Computed values

When amorphous Ti85Ta15 oxide is calculated with r2SCAN+rVV10 (remark: a learned potential made the glass), the density (d) is 4.753 g/cm^3, the Young's modulus is 115 GPa, the average coordination number of the cations is 5.69, the average nearest-neighbor bond length is 1.945 Å and the energy of formation is -3.25 eV per atom.
We ran r2SCAN+rVV10 on amorphous Ti$_{0.39}$Te$_{0.61}$O$_{2}$ (remark: a learned potential made the glass) and found that its density (d) is 4.859 g/cm^3, its Young's modulus is 56.5 GPa, its average coordination number of the cations is 4.53, its average nearest-neighbor bond length is 1.935 Å and its energy of formation is -1.94 eV per atom.
When amorphous As$_{12}$Ge$_{33}$Se$_{55}$ is calculated with a learned potential, the mass per unit volume is 4.344 g/cm^3, the number density is 34.24 atoms/nm³ and the average coordination number is 2.798.
We ran r2SCAN+rVV10 on amorphous Al57Zr22Hf21 oxynitride with 33% N (remark: a learned potential made the glass) and found that its density (d) is 5.350 g/cm^3, its Young's modulus is 145 GPa, its average coordination number of the cations is 4.99, its average nearest-neighbor bond length is 1.991 Å and its energy of formation is -2.72 eV per atom.